Simulation summary

a mean-field microkinetic model on optB88-vdW//rev-vdW-DF2 (worse than guessing on published processes) run on thermal atomic layer deposition of Rh on Rh(111) using [RhCl(CO)2]2 and HCHO, doses: 10 Pa for 2 s then 100 Pa for 10 s, with 5 s purges (remark: this model missed its lab check; the model has no sink for the precursor's carbon, so any that stays limits growth; self-limited growth, with solid C favoured) finished: net Rh deposition per ALD cycle at 100 °C = 0.20 atoms/nm²